Compound  Space group  System  Theory  Remark  Result
IrCu2Al6  P2/m, no. 10  -  LDA  -  DOS near EF (about ±0.2 eV) 0.334 states/eV per atom
TaNbCo6  P-6m2  -  PBE  -  DOS near EF (about ±0.2 eV) 0.906 states/eV per atom
AgCuAl2  Pmm2  -  PBE  -  DOS near EF (about ±0.2 eV) 0.242 states/eV per atom; average electron speed at the Fermi level 8.452 10⁵ m/s
NbAgSi2  P4/nmm, no. 129  -  PBE  -  DOS near EF (about ±0.2 eV) 0.214 states/eV per atom
PbMoO3  Pm-3m, no. 221  P = 20 GPa  r2SCAN  -  DOS near EF (about ±0.2 eV) 0.355 states/eV per atom
Mn2CoAu  P4/mmm, no. 123  sheared by +3.6% between the [110] and [001] axes  PBEsol  not the ground state  DOS near EF (about ±0.2 eV) 0.514 states/eV per atom; average electron speed at the Fermi level 4.502 10⁵ m/s; spin polarization near EF -16.55 %; maximum spin magnetic moment on a single atom 3.368 μB; E(ε) − E(0) 6.106 meV/atom; σ_shear 3.991 GPa
MnPtTe2  Pmma, no. 51  uniaxially strained by +1% along [100]  r2SCAN  doubtful: it relaxed to a cell whose proportions differ from the given one's by over 8%  DOS near EF (about ±0.2 eV) 0.544 states/eV per atom; spin polarization near EF -6.40 %; maximum spin magnetic moment on a single atom 4.248 μB; E(ε) − E(0) 0.085 meV/atom; stress along the uniaxial loading direction (positive for tension) 0.188 GPa
Hf4WC5  R-3m, no. 166  +1% (0001) biaxial strain  revTPSS  -  DOS near EF (about ±0.2 eV) 0.200 states/eV per atom